Computed values

Calculations on trigonal GaInSb<sub>2</sub> (space group P3m1, trigonal) (under biaxial strain of +2% in the (0001) plane) with rSCAN yield an E<sub>strain</sub> of 7.653 meV atom⁻¹ and an avg. in-plane stress (+ = tension) of 1.930 GPa.
With MACE-MPA-0 (machine-learned potential), we obtain for CrB-type YSi (space group Cmcm) (+2.4% biaxial strain in the (100) plane) an E<sub>strain</sub> of 11.85 meV atom⁻¹ and an avg. in-plane stress (+ = tension) of 3.545 GPa.